DFT results

Formula	Symmetry	System	Functional	Remark	Result
Fe<sub>5</sub>CoPt<sub>2</sub>	I4/mmm, #139	neutral antisite Fe on the Pt sublattice, pure-element reservoirs, 32-atom supercell	PET-OMat-S (machine-learned potential)	-	ΔE<sub>f</sub> 1.02 eV
Y<sub>6</sub>N<sub>5</sub>F	-	(010) thin film, film thickness ~10 Å, {110}-oriented with respect to the parent cubic axes	HSE06	-	vacuum work function 3.03 eV
Ni5PtAl2	I4/mmm	-	PBEsol	-	E<sub>form</sub> -0.50 eV per atom
MgAu2O4	C2/c	neutral Au-on-Mg antisite, 28-atom cell, from the pure elements	optB88-vdW	doubtful: it includes the strain energy of another functional's geometry	ΔE<sub>f</sub> 6.71 eV
Cu<sub>3</sub>NbS<sub>3</sub>Se	R3m, #160	Se-site As, substituted fraction x = 1/4	r²SCAN	-	energy of substitution 1.81 eV
YTlSeTe	P-6m2	neutral Se vacancy, 32-atom cell	evGW0@r²SCAN	-	computed E<sub>gap</sub> (HOMO-LUMO) 0.935 eV
ordered Si<sub>0.5</sub>Sn<sub>0.5</sub>	Fmmm, #69	-	r²SCAN	-	a-axis lattice constant 4.170 Å; b-axis length 9.960 Å; cell parameter along the c axis 10.98 Å
Mn<sub>2</sub>NiO<sub>8</sub>	P-3, #147	2D slab, 3 monolayers	MS-B86bl	-	E<sub>vac</sub> − E<sub>CBM</sub> 6.83 eV